[DFT-r2SCAN] NbCu2 in P6/mmm: elastic constant C13 = 96.06 GPa, elastic constant C33 = 375.4 GPa, elastic constant C44 = 61.87 GPa, Poisson's ratio (Hill average) = 0.290, longitudinal speed of sound in a polycrystal = 5.766 km/s, transverse speed of sound in a polycrystal = 3.137 km/s
[DFT-PBEsol] MoPd3 in R-3m: elastic constant C13 = 128.4 GPa, elastic constant C33 = 405.3 GPa, elastic constant C44 = 72.49 GPa, Poisson's ratio (Hill average) = 0.365, longitudinal speed of sound in a polycrystal = 5.145 km/s, transverse speed of sound in a polycrystal = 2.372 km/s
[DFT-PBEsol] Al4As4TeZn in R3m: elastic constant C13 = 36.20 GPa, elastic constant C33 = 129.7 GPa, elastic constant C44 = 31.01 GPa, Poisson's ratio (Hill average) = 0.275, longitudinal speed of sound in a polycrystal = 5.233 km/s, transverse speed of sound in a polycrystal = 2.916 km/s
[DFT-PBEsol] NbFe2Ni5 in I4/mmm: elastic constant C13 = 178.8 GPa, elastic constant C33 = 312.4 GPa, elastic constant C44 = 136.8 GPa, largest spin moment on one atom = 2.299 μB, Poisson's ratio (Hill average) = 0.312, longitudinal speed of sound in a polycrystal = 6.131 km/s